Computed values

| Crystal | Symmetry | Case | Method | Result |
|---|---|---|---|---|
| La3AgSn3 | C2/m | - | r²SCAN | bulk modulus B 60 GPa |
| AuK8I3Br4 | R-3m | - | r2SCAN+rVV10 | average QTAIM atomic volume of K 22.3 Å^3; average QTAIM atomic volume of Au 54.0 Å^3; average QTAIM atomic volume of I 59.5 Å^3; average QTAIM atomic volume of Br 49.1 Å^3 |
| NaTb(SO4)2·H2O | P3121 | - | r²SCAN | crystallographic density D_x 3.79 g/cm^3 |
| NbS2Cl2 | C2/m | - | r2SCAN+rVV10 | Nb-site V_zz 6.15 ×10²¹ V/m²; asymmetry parameter of the electric field gradient at Nb 0.26; magnitude of e²qQ/h at the Nb site 47.6 MHz; highest ν_NQR(Nb) 7.88 MHz; Cl-site V_zz -11.8 ×10²¹ V/m²; asymmetry parameter of the electric field gradient at Cl 0.92 |
| PdSr2Ge2 | C2/m | - | r²SCAN | unscreened plasma energy of the conduction electrons 2.71 eV; minimum unscreened ħω_p over polarizations 1.16 eV; energy of the lowest-lying plasmon 12.36 eV; fraction of incident sunlight absorbed by an opaque specimen 53 %; luminous transmittance of a 10 nm thick film 36 %; width of the hyperbolic frequency range 0.42 eV |
| KAgCeF6 | P-3 | - | r²SCAN | V/N 14.9 Å³/atom |
| K6OI2Cl2 | C2/m | - | r2SCAN+rVV10 | m_e* 0.52 m0 |
| BaCmCl5 | C2/c | - | r2SCAN+rVV10 | Ba-site V_zz 4.46 ×10²¹ V/m²; asymmetry parameter of the electric field gradient at Ba 0.26; magnitude of e²qQ/h at the Ba site 25.4 MHz; highest ν_NQR(Ba) 12.9 MHz |
| RhNiAc2O6 | P21/c | - | r2SCAN+U | hole mass along the b-axis 7.9 m0; effective mass of holes in the [10−1] direction 8.3 m0; m_h at 21° to the (100) plane normal 14 m0 |
| GaAu2Sr2 | C2/m | - | r²SCAN | CIELAB lightness L* 79; colour parameter a* 1; CIELAB b* 10; CIELAB chroma C* 10 |
| AlNi14Si | P4/mmm | - | r²SCAN | net magnetization 0.54 T; spin polarization ratio at the Fermi level -74 % |
| Al5IrSc | P4/mmm | 193Ir Mössbauer resonance | r²SCAN | isomeric shift of iridium referred to Ir metal 0.76 mm/s |